Simulation summary

r2SCAN predicts that ZnHfN2 in I-42d, no. 122 has an elastic constant (C11) of 186 GPa, an elastic constant (C12) of 131 GPa, an elastic constant (C13) of 136 GPa, an elastic constant (C33) of 225 GPa, an elastic constant (C44) of 75.4 GPa and an elastic constant (C66) of 70.6 GPa.
r2SCAN predicts that Li4TiO4 in Cmcm, no. 63 (at 300 K) has a frequency below which heat is carried in 100 nm grains (50%) of 124 cm-1 and a frequency below which heat is carried in 100 nm grains (90%) of 301 cm-1.